Computed values

[r2SCAN] La5FeAg2 (Pbam), (100) surface, 9.1 Å film: computed bandgap = 0.00 eV
[HSE06] La6RhCo (R-3), (11-20) surface, 10.1 Å film: computed bandgap = 0.00 eV
[BEEF-vdW] Zr5HfN5 (C2/m): computed bandgap = 0.00 eV
[PBEsol] (101) GaNi2Sc3 surface (P4/mmm), 12.0 Å film: computed bandgap = 0.00 eV
[r2SCAN] WFe2Ni (I-4m2), (100) surface, 5.4 Å film: computed bandgap = 0.00 eV
[HSE06] (10-10) Nb2LiNaSe4 surface (P-3m1), 6.1 Å film: computed bandgap = 0.51 eV
[HSE06] (010) Mo6Nb2Ti surface (P-1), 13.3 Å film: computed bandgap = 0.00 eV
[HSE06] Zn2RuLa4 (C2/m): computed bandgap = 0.00 eV